Simulation summary

Compound, Symmetry, Case, Functional, Remark, Result
TaV2Si6, C222, "neutral V vacancy, 36-atom cell", optB88-vdW, -, density of states within about 0.4 eV of the Fermi level 0.383 states/eV per atom
hexagonal Cu3P, -, "neutral V(Cu) (site 3 of 4), 24-atom host supercell, P-rich regime", HSE06, doubtful: it includes the strain energy of another functional's geometry, formation energy -0.15 eV